Simulation summary

hydroxylated α-Al2O3(0001), with 15.3 bridging OH per nm², reaction O-H* + AsCl3 → O-AsCl2* + HCl (first ligand exchange), 1.37 nm² cell / r²SCAN+rVV10 (remark: not checked against measurements) / reactant Ead (negative for exothermic adsorption) -0.82 eV / overall reaction energy ΔE (isolated reactants → isolated products) -0.31 eV / relative energy of the adsorbed product state before desorption (separated reactants = 0) -0.88 eV / E_des of the gas-phase product 0.58 eV
BPSG (Si28B6P4O75 model, Si:B:P = 14:3:2), reaction Si-O + HBr → Si-Br + H-O of one molecule with one Si-O bond, minimum from a search over such bonds / r²SCAN on r²SCAN+rVV10 geometries (remark: barely checked against measurements; the glass is a bond-switching model; probably about 0.2 eV too low, to judge by coupled cluster on molecules; a higher saddle may lie on the way) / saddle-point energy (isolated molecule + pristine glass taken as zero) 1.06 eV
reaction AlH2(EtCp)* → AlH2* + (EtCp)* on Al-terminated NiAl(100) / RPBE//rev-vdW-DF2 (remark: an adsorbate's ring lies on the surface, and has nearly left its metal; the barrier may be far too high, as the top wasn't joined to the reactant; no saddle, as the path falls straight to the products) / barrier along the proposed path, relative to the adsorbed reactant 0.25 eV
Mo atom dissolved interstitially in amorphous AlN, cell average, taking the minimum-energy configuration from each cell / r²SCAN+rVV10 on r²SCAN geometries (remark: not checked against measurements; a learned potential made the glass) / (2+/3+) level relative to the valence band maximum 0.61 eV / (1+/2+) level relative to the valence band maximum 0.89 eV / (0/1+) level relative to the valence band maximum 1.77 eV
clean GaAs (110) facet, reaction GaCl3(g) → GaCl2* + Cl* (dissociative adsorption; GaCl2 goes to the Ga atom and Cl to the As atom) at two top atoms that face each other across a trough (bare Ga and bare As), cell cross-section 1.35 nm² parallel to the surface / HSE06-D3(BJ)//r²SCAN+rVV10 (remark: not checked against measurements) / pre-reaction adsorption energy, negative when bound -2.49 eV / energy change on going from the separated reactants to the product -0.82 eV
GaP, palladium-on-gallium substitution (PdGa), total spin moment of 2 μB in the -1 charge state and 1 μB in the -2 charge state / HISS (remark: the spin is unsure; such barriers missed their lab check, and real ones can be far lower) / Marcus activation energy for electron capture by the defect in charge state -1 0.75 eV
GaSb (F-43m) at a substitutional Mg doping level of 2.7×10²⁰ cm⁻³ (Ga-site dopant fraction x = 1.56%), periodically repeated neutral impurity, at the pure host's r2SCAN+rVV10 lattice constants, SOC not included / TASK on r²SCAN geometries (remark: the same calculation in HSE06 missed its lab check) / Moss–Burstein shift from rigid-band doping of the pure host to the same hole concentration 0.322 eV / optical effective mass of the undoped host at the same hole concentration in the rigid-band approximation 0.293 mₑ / unscreened Drude plasma frequency of the pure host with equivalent rigid-band hole doping 1.14 eV
Si (space group Fd-3m, #227), ordered alloy with S substituting for 1 of 16 Si atoms, charge-neutral Si15S cell with R3m symmetry, under [111] uniaxial tensile stress, remaining stresses zero / DFT-r2SCAN (remark: the cell distorts with no load, and only one orientation of that was followed; a metastable form, as the cell has a lower one with no load) / volume change at 15% tensile strain 10.5 % / volume change at 16.5% tensile strain 11.8 % / volume change at 17.5% tensile strain 12.7 % / volume change at 18.8% tensile strain 13.9 % / volume change at 20% tensile strain 15.4 %
Hf (space group P6_3/mmc, #194), nickel diffusion via vacancies, substitutional on the Hf site, paired with V_Hf / optB86b-vdW on r²SCAN geometries (remark: not checked against measurements) / migration barrier within the (001) plane 0.66 eV / upper bound on the 3D migration barrier 0.72 eV / peak energy of the highest impurity–vacancy exchange step, measured from the most strongly bound impurity–vacancy pair 0.67 eV / impurity–vacancy binding energy (positive if attractive) 0.09 eV
oxygen interstitial in the subsurface region of RuAl(100) (Al-terminated), 7 O adatoms per cell (9.8 nm⁻²), the most weakly bound one moved to its preferred subsurface site no deeper than 2.15 Å while the rest remain adsorbed / rev-vdW-DF2 (remark: the layer reconstructs the surface, and other reconstructions may be lower; metastable, as a structure with a displaced host atom lies lower) / maximum displacement of a substrate atom due to all O atoms in the supercell 2.04 angstrom / energy cost of the host-lattice distortion caused by all O atoms in the cell together 6.19 eV
free-standing GeO2(001) (α-PbO2-type parent phase, Pbcn, No. 60, thickness of 8 cation layers), indices based on a 4.3 × 5.3 × 4.8 Å unit cell, bare surfaces / LDA on r²SCAN+rVV10 geometries (remark: not checked against measurements) / surface energy σ (mean of both faces) 1.57 J/m^2 / ΔE vs. bulk rutile (P42/mnm) 371.9 meV per cation
Al4Sb3As (space group P-43m, #215), titanium-on-aluminum substitution (TiAl), chemically ordered alloy / DFT-HSE06 (remark: spin-orbit coupling matters here, and is left out; less sure for a partly filled d or f shell; this method missed its lab check) / (0/1+) level relative to the valence band maximum 0.15 eV / (0/1+) level's depth below the conduction band minimum 1.27 eV / (1-/0) level relative to the valence band maximum 1.04 eV / (1-/0) level's depth below the conduction band minimum 0.38 eV
N diffusion into the Si-terminated C49-TiSi2(021) surface, axes a < c < b, the most weakly bound atom of an adsorbed layer of 4.9 N atoms/nm² (4 per cell), with the others left on the surface, from its most stable site on the surface to that up to 2.37 Å deep / BEEF-vdW + harmonic transition-state theory on rescaled rev-vdW-DF2 geometries and vibrations (remark: not checked against measurements; the real surface would probably be partly covered by its own adatoms) / rate constant at 200 °C expressed as log₁₀(k/s⁻¹) -2.6 / rate constant at 300 °C expressed as log₁₀(k/s⁻¹) 0.1 / rate constant at 400 °C expressed as log₁₀(k/s⁻¹) 2.0
GaSb:C (F-43m, [C] = 1.1×10²¹ cm⁻³, 6.25% of the Sb sublattice), periodically repeated neutral impurity, at the pure host's r2SCAN+rVV10 lattice constants, SOC not included / HSE06 on r²SCAN geometries (remark: this method missed its lab check) / Moss–Burstein shift from rigid-band doping of the pure host to the same hole concentration 0.694 eV / optical effective mass of the undoped host at the same hole concentration in the rigid-band approximation 0.349 mₑ / unscreened Drude plasma frequency of the pure host with equivalent rigid-band hole doping 2.08 eV
bare amorphous HfO2, surface Hf atom (bonded to 5 O, and to Br of the adsorbate; 1.7 Å below the adsorbate-free surface's top heavy atom) beside reacted HBr (split into Br (on Hf) and H (on O)), coverage 0.84 per nm² / r²SCAN ΔSCF on r²SCAN+rVV10 geometries (remark: its lab check passed, but had no case like this; one small patch, and a learned potential made the glass; its calibration, in a metal, may not carry over; other products may be lower; less sure for a transition metal in a compound) / Hf 4f7/2 binding energy (referenced to the vacuum level of the adsorbate-free surface, calibrated to one measured line) 22.04 eV
hydroxylated β-Ga2O3(010), with 5.8 terminal OH and 5.8 bridging OH per nm², reaction OH* + phenol → OPh* + H2O (surface group's replacement), 1.37 nm² cell / r²SCAN+rVV10 / Bader charge on the reacting Ga atom in the transition state 2.04 e / Bader charge on the reacting H atom in the transition state 0.64 e